First-principles data

compound; theory; remark; result
vanadium on Mo's site in free-standing monolayer MoS2 (2H) under 2% biaxial tension; dielectric-dependent range-separated hybrid r2SCAN; a charge is only barely stable; "equilibrium charge state at midgap -1 e; q_max (stable charge states) 1 e; smallest stable q (signed) -1 e"
a vacancy of W in free-standing monolayer WSe2 (2H) under 2% biaxial tension; r2SCAN+rVV10; -; equilibrium charge state at midgap 0.00 e
free-standing 2H-WS2 monolayer with Pd at the S site; r2SCAN+rVV10; -; equilibrium charge state at midgap 0.00 e
isolated chromium adatom on an unsupported 2H-MoSe2 monolayer; HSE; -; "equilibrium charge state at midgap 1 e; q_max (stable charge states) 1 e; smallest stable q (signed) 0.00 e"
free-standing 2H-MoTe2 monolayer with Cu at the Te site; r2SCAN+rVV10; -; equilibrium charge state at midgap 0.00 e
Mg adatom defect in free-standing monolayer h-BN; dielectric-dependent range-separated hybrid r2SCAN; -; "equilibrium charge state at midgap 0.00 e; q_max (stable charge states) 1 e; smallest stable q (signed) 0.00 e"